Calculated properties

Y$_{2}$Se$_{2}$S (space group P-1, #2) by DFT (LDA) (remark: doubtful: it includes the strain energy of another functional's geometry) -> formation energy referenced to the C2/m phases of Y$_{2}$Se$_{3}$ and Y$_{2}$S$_{3}$ -1.693 meV/atom